First-principles data

r²SCAN molecular dynamics predicts that a primary knock-on oxygen atom in GaInO4Zn (layered, Ga/Zn-ordered structure, axes b < a < c, bonded to 2 Ga and 2 Zn, 182-atom cell at 0 K, kicked about 3° off [010], 33° from pointing at a bonded neighbour, on a line that passes 0.2 Å from the O atom 3.3 Å ahead) has a greatest kinetic energy of any other atom (after a recoil of 11.9 eV) of 1.7 eV, a greatest kinetic energy of any other atom (after a recoil of 14.3 eV) of 2.0 eV and a greatest kinetic energy of any other atom (after a recoil of 15.7 eV) of 2.1 eV.